Computed values

HSE06+D3 run on Li₂TeI₄Br₂ (C2) finished: average nearest-neighbor distance around I (CN = 3) = 2.954 Å, average nearest-neighbor distance around Br (CN = 3) = 2.744 Å
DFT (r2SCAN) run on LaPtSn3 (I4mm) finished: average volume per atom = 25.8 Å³/atom
BEEF-vdW run on Sn2S3Te (P3m1) (remark: doubtful: it relaxed to a cell whose proportions differ from the given one's by over 8%) finished: formation energy = -0.30 eV atom⁻¹
HSE06+BSE run on Mg3Zn2O5 (Immm), at 6 GPa finished: refractive index at λ = 589 nm from the Bethe–Salpeter equation = 1.940